Computed values

| crystal | space group | system | theory | remark | result |
|---|---|---|---|---|---|
| rubidium thallium tantalum oxide RbTl2TaO4 | No. 8 | - | PBEsol | - | mean electronic relative permittivity 4.125; long-wavelength refractive index (mean over directions) 2.031 |
| ScPdAg | I4mm | - | rev-vdW-DF2 | - | volume 18 Å³ per atom |
| HfTiCoNi | Amm2 | - | PBEsol | - | density of states within about 0.2 eV of the Fermi level 0.850 states/eV per atom; mean Fermi velocity 2.594 10⁵ m/s; shear modulus (Hill average) 31.92 GPa; Young's modulus (Hill average) 90.09 GPa; Poisson's ratio (Hill average) 0.411; longitudinal speed of sound in a polycrystal 4.612 km/s |
| intermetallic TiIr6Rh | No. 225 | - | PBEsol+SOC | doubtful: it includes the strain energy of another functional's geometry | formation energy -0.4 eV per atom |
| Mo2CuNi | Pmm2 | - | HISS | - | density of states within about 0.2 eV of the Fermi level 0.412 states/eV per atom; mean Fermi velocity 4.918 10⁵ m/s |
| ordered Sc0.5Al0.5YN2 | No. 10 | - | PBEsol | - | density 5.255 g/cm³; mean distance to the nearest neighbour 2.246 Å; lattice constant a 5.619 Å; lattice constant b 3.240 Å; lattice constant c 5.659 Å; β of the conventional cell 110.3 ° |
| CGeSi6 | No. 156 | (0001) in-plane biaxial strain of +1.5% | LDA | without LO-TO splitting | highest zone-center phonon 642 cm⁻¹ |
| calcium mercury oxide Ca2HgO3 | No. 166 | - | MACE-MPA-0 (machine-learned potential) | - | formation energy -2.3 eV per atom |
| Ta2GeC | R3m | - | HSE06 | - | calculated band gap 0.0 eV |
| intermetallic Ti4RhAu | No. 123 | - | r²SCAN | - | calculated band gap 0.0 eV |
| NS3Y4 | No. 139 | - | HSE12s | - | density of states within about 0.2 eV of the Fermi level 0.318 states/eV per atom |
| As2BaP | No. 12 | - | r²SCAN | - | electron effective mass 0.42 electron masses |